Simulation summary

## wurtzite AlN, 180° domain wall, (10-10) wall plane, zigzag 180° wall with IDB* atomic structure, +3% biaxial strain ⊥ Ps
LDA on r²SCAN+rVV10 geometries results
remark: not checked against measurements
domain wall formation energy per unit area: 224.5 mJ/m²
domain-wall sideways-motion barrier per unit area (entire wall advancing one step): 360.8 mJ/m²

## elemental silicon (Si), substitutional Be, overall spin moment 1 μB when the defect charge is -1, 0 μB when it is -2
HISS results
remark: such values missed their lab check
vertical transition energy for radiative electron capture, initial charge state -1: 0.57 eV
E_opt (vertical), electron photoionization to the conduction band from charge -2: 1.02 eV
vertical transition energy for radiative hole capture, initial charge state -2: 0.40 eV
vertical optical transition energy for hole ionization at q = -1: 0.85 eV

## monoclinic (P21/c) HfO2 with La on 12.5% of the cation sites and compensating vacancies on 3.12% of the O sites, stress-free, one quasi-random Hf28La4O62 cell
LDA results
remark: not checked against measurements
calculated band gap Eg (counting any defect levels): 3.66 eV

## bulk NiCl2 [R-3m], etch reaction NiCl2(s) + CH3SH(g) → NiCl(SCH3)(g) + HCl(g)
rev-vdW-DF2//r²SCAN+rVV10 results
remark: only r2SCAN+rVV10 has a lab check's verdict
overall reaction energy per removed atom: 2.23 eV

## HfSiO4 [I41/amd], interstitial H, charge +1, C1 symmetry, local vibrational mode: the 2nd highest of 4, a bend or wag of H across its bond to O
r²SCAN results
¹⁶O → ¹⁸O isotope shift of the harmonic frequency for an O atom 1.00 Å from the defect H atom: -3.2 1/cm

## a-InGaZnO₄ model prepared by cooling at 3 K/ps, O atom (neighbours Ga at 1.84 Å (which has 4 O), Ga at 1.86 Å (4 O), In at 2.18 Å (5 O)), sample 3, generated by quenching, no defect introduced
LAK ΔSCF on r²SCAN geometries results
remark: not checked against measurements; a learned potential made the glass
O 1s XPS binding energy shift vs. the mean over O atoms in the defect-free film: 0.44 eV

## gallium(III) nitride (GaN), H in an interstitial position next to H in an interstitial position, energetically preferred configuration in each charge state
r²SCAN results
remark: not checked against measurements
lowest principal value of the force dipole tensor at defect charge q = 0 (positive when it dilates the crystal): 5.2 eV
intermediate eigenvalue of the elastic dipole tensor in charge state 0 (positive for lattice expansion): 6.7 eV
elastic dipole tensor, max. principal value (q = 0, > 0 for expansion): 6.7 eV

## amorphous Ga-Zn oxide (Ga:Zn = 1:5), Zn atom (bonded to 4 O at 1.95 to 2.08 Å), defect-free, quenched sample 2
r²SCAN with semicore states results
remark: such values missed their lab check; a learned potential made the glass
⁶⁷Zn quadrupole coupling constant (C_Q): 21.3 MHz